Compound	Symmetry	Case	Theory	Remark	Result
W2O5I2	Fmm2, orthorhombic	-	r²SCANh	-	atomic volume 20.3 Å^3/atom
Ni2Pt7	P-31m, trigonal	-	DFT (r2SCAN)	-	net magnetization 0.00 μB/atom
Mo2O3	R-3c, rhombohedral	-	DFT (r2SCAN)	-	G-modulus 169.2 GPa; Young's modulus (Y) 426 GPa
AlRuO4	I41md, tetragonal	-	hybrid DFT (HSE06)	-	theoretical minimum vertical gap between the valence and conduction bands 1.48 eV; ρ 5.48 g/cm³; formation energy with respect to competing phases 41 meV atom⁻¹
NaCo2Se2	I4/mmm, tetragonal	-	DFT-PBEsol	-	bulk modulus K 53 GPa
CoNiPd2	Fm-3m, cubic	-	DFT (r2SCAN)	-	net magnetization 0.90 μB/atom
Cr2Se2S	Pna21, orthorhombic	-	r²SCAN+rVV10 fit to orders	-	magnon bandwidth from energy mapping 116 meV; Weiss temperature θ from a fit to spin-configuration energies 477 K; mean-field estimate of the Curie point from J_ij fitted to spin-configuration energies 477 K; spin-wave stiffness D from energy mapping 230 meV Å²
BeTiN2	P-4m2	-	the RPA on formation and cohesion (on r²SCAN's orbitals)	from hcp Ti	ACFDT-RPA formation energy -1.17 eV per atom
Cs3LiAg2Bi2	C2/m	(201) surface	DFT (r2SCAN)	-	surface energy 0.24 J/m²
FeMoF6	Imma, orthorhombic	(013) surface	r²SCAN+U	may be polar	surface energy 0.58 J/m²
NiAu4S3	P1, triclinic	-	r²SCAN+rVV10	-	ρ 11.38 g/cm³; formation energy with respect to competing phases 130 meV atom⁻¹; cohesive energy per atom 3.74 eV per atom; N(E_F) 0.38 per eV per atom
CrNbVO6	P42nm, tetragonal	-	r²SCAN+U	-	theoretical minimum vertical gap between the valence and conduction bands 1.02 eV
YRuGaSb3	P4mm, tetragonal	-	r²SCAN+rVV10	-	formation energy per atom -0.54 eV per atom
Nb4Tc2O15	C2/c	no spin	DFT (r2SCAN)	-	formation energy per atom -2.39 eV per atom
Rb2SrBeH6	P21, monoclinic	-	DFT (r2SCAN)	-	ρ 2.79 g/cm³; formation energy with respect to competing phases 28 meV atom⁻¹; cohesive energy per atom 2.54 eV per atom
Ti3Fe3GaSi2	P-62m	(11-21) surface	DFT (r2SCAN)	-	surface energy 2.14 J/m²